1. Fe [I4/mmm], neutral Fe vacancy, 32-atom cell: PBE average nearest-neighbor outward relaxation at the defect site -0.018 Å, maximum host-atom displacement 0.037 Å
2. monoclinic SnSi3Ge4 [Cm], Va_Ge^{0} center (site 8 of 8), periodic cell with 48 atoms: PBE average nearest-neighbor outward relaxation at the defect site -0.480 Å, maximum host-atom displacement 0.527 Å